Computed values

| compound | theory | remark | EGB [J/m²] | Vxs/A [angstrom] |
|---|---|---|---|---|
| Σ21 (541)[-111] symmetric tilt grain boundary in bcc Ta | r²SCAN | this method missed its lab check | 1.184 | 0.08 |